{"formula": "isolated Pd adatom on the clean p(2×2) buckled-dimer Si(100) surface", "case": "non-reacted adsorption configuration", "xc": "HSE06+D3(BJ)//r2SCAN+rVV10", "remark": "the same calculation in r2SCAN+rVV10 missed its lab check; an atom lies within the surface; the intact adatom is only metastable", "energy required to remove the adatom from the surface to vacuum as a free atom [eV]": 3.85}
{"formula": "single Mn adatom on β-Si3N4(10-10) with 4.5 NH2 and 4.5 NH per nm²", "case": "non-reacted adsorption configuration", "xc": "r2SCAN+rVV10", "remark": "this method missed its lab check", "energy required to remove the adatom from the surface to vacuum as a free atom [eV]": 0.66}
{"formula": "Ni adatom on single-layer 1T-PtSe2", "case": "non-reacted adsorption configuration", "xc": "rev-vdW-DF2", "remark": "the same calculation in r2SCAN+rVV10 missed its lab check; the program warned about an electronic state", "energy required to remove the adatom from the surface to vacuum as a free atom [eV]": 2.95}
{"formula": "isolated Sb atom on a single MoTe2 layer", "case": "non-reacted adsorption configuration", "xc": "r2SCAN+rVV10", "remark": "this method missed its lab check", "energy required to remove the adatom from the surface to vacuum as a free atom [eV]": 0.40}
{"formula": "single Nb adatom on uncoated GaAs(110)", "case": "non-reacted adsorption configuration", "xc": "r2SCAN+rVV10", "remark": "this method missed its lab check", "energy required to remove the adatom from the surface to vacuum as a free atom [eV]": 4.27}
{"formula": "individual silver atom adsorbed on W(110) bearing a (2×1) adlayer of oxygen in threefold-coordinated hollows at half-monolayer coverage", "case": "non-reacted adsorption configuration", "xc": "r2SCAN+rVV10", "remark": "this method missed its lab check", "energy required to remove the adatom from the surface to vacuum as a free atom [eV]": 2.51}
{"formula": "Ti (isolated adatom) on HfO2 (monoclinic, bare (-111) face)", "case": "non-reacted adsorption configuration", "xc": "r2SCAN+rVV10", "remark": "this method missed its lab check; rests on an intact structure that is metastable against reacting with the surface", "energy required to remove the adatom from the surface to vacuum as a free atom [eV]": 2.79}